First-principles data

[r2SCAN meta-GGA] VRu6Ga5 (space group Immm): absorption cross section per unit volume of a small sphere in water from 400 to 700 nm = 11 μm²/μm³, absorption cross section per unit volume of a small sphere in water from 700 to 1350 nm = 6.1 μm²/μm³
[r2SCAN meta-GGA] MnRuRhSi (manganese ruthenium rhodium silicide) (space group No. 216): absorption cross section per unit volume of a small sphere in water from 400 to 700 nm = 11 μm²/μm³, absorption cross section per unit volume of a small sphere in water from 700 to 1350 nm = 4.2 μm²/μm³
[r2SCAN meta-GGA] Zr3RhPd2Zn3 (space group P-62m): absorption cross section per unit volume of a small sphere in water from 400 to 700 nm = 13 μm²/μm³, absorption cross section per unit volume of a small sphere in water from 700 to 1350 nm = 6.6 μm²/μm³
[r2SCAN+rVV10] intermetallic Ba2CuAl (space group No. 160): absorption cross section per unit volume of a small sphere in water from 400 to 700 nm = 46 μm²/μm³, absorption cross section per unit volume of a small sphere in water from 700 to 1350 nm = 6.4 μm²/μm³